First-principles data

At the DFT (r2SCAN) level, a Zn atom (bonded to 4 O; 3.82 Å from the defect) at interstitial H (charge -1; as a hydroxyl; nearest metals Zn at 2.3 Å, Zn at 2.5 Å, Ga at 2.6 Å, Zn at 2.6 Å and Ga at 2.7 Å) in InGaZnO4 in the amorphous phase (remark: not checked against measurements; a learned potential made the glass; metals trap two of the electrons, and in HSE06 such forms are almost never as stable as charge +1; without the cell's charged background, about 0.2 eV higher per unit of positive charge; with the core hole its sign may differ) shows an initial-state Zn 1s binding-energy shift (relative to its element's mean in the defect-free film) of -0.15 eV and an initial-state Zn 1s binding-energy shift (relative to the same atom without the defect) of -0.16 eV.

At the binary-encounter-Bethe (BEB) theory on Hartree-Fock orbitals with an ωB97M-V threshold level, gaseous CuCl(N2) (name: chloro(dinitrogen)copper) (remark: not checked against measurements; Hartree-Fock's electronic state may differ from DFT's) shows a peak total electron-impact ionization cross section of 8.83 Å² and an electron energy at the peak of the ionization cross section of 89 eV.